Experimentally, unstrained CoFe (Pm-3m) has an ordered moment of 2.8 μB (for Fe, ordered alloy, approximate, neutron diffraction and magnetization). B2 CoFe (Pm-3m) (+0.8% uniaxial strain along [001]) was studied in DFT (LDA), where its DOS within ~0.2 eV of E_F equals 0.940 states/eV per atom, its avg. Fermi velocity v_F equals 3.080 10⁵ m/s, its DOS spin polarization near E_F equals -64.92 %, its highest spin moment of any atom equals 2.529 μB, its strain energy per atom equals 0.195 meV per atom and its uniaxial stress (tension positive) equals 0.806 GPa. SnBiBr (P3m1) (at 1 GPa) was studied in r2SCAN+D3(BJ), where its DOS within ~0.2 eV of E_F equals 0.408 states/eV per atom and its avg. Fermi velocity v_F equals 8.434 10⁵ m/s. Within DFT (PBE), Li2MnCoP2 (P-4m2) (+0.5% biaxial strain in the (001) plane) is found to have a DOS within ~0.2 eV of E_F of 0.536 states/eV per atom, a strain energy per atom of 0.390 meV per atom and an average in-plane stress (tensile positive) of 0.905 GPa. Within DFT (r2SCAN), Hf2CS2 (I4/mmm) (remark: doubtful) is found to have a DOS within ~0.2 eV of E_F of 0.059 states/eV per atom.